Computed values

compound, symmetry, theory, remark, result
Ta₂Ti₄SnPb, C2, HSE06, doubtful: it includes the strain energy of another functional's geometry, energy of mixing from Ti6SnPb and Ta6SnPb in the F4132 structure 8.280 meV/atom
ScAsO₃, R3m, LDA, -, bulk modulus 100 GPa
K₂SnHfSe₄, P2/m, mTASK, -, calculated widest gap near the Fermi level 0.813 eV; calculated gap between filled and empty levels 0.813 eV
SrCo2Ga3, Cmcm, optB88-vdW, -, density of states within about 0.4 eV of the Fermi level 0.732 states/eV per atom